{"formula": "oxygen vacancy in amorphous Ga–Zn–O (Ga:Zn = 2:1)", "case": "structure 3, 168 atoms per cell", "xc": "DD-PBE0 + transition-state theory with r2SCAN prefactors", "remark": "a learned potential made the glass; not checked against measurements", "log10 of the defect diffusion coefficient in cm²/s for charge state +2 at 100 °C": -25.9, "log10 of the defect diffusion coefficient in cm²/s for charge state +2 at 200 °C": -20.5, "log10 of the defect diffusion coefficient in cm²/s for charge state +2 at 300 °C": -17.0, "log10 of the defect diffusion coefficient in cm²/s for charge state +2 at 400 °C": -14.5}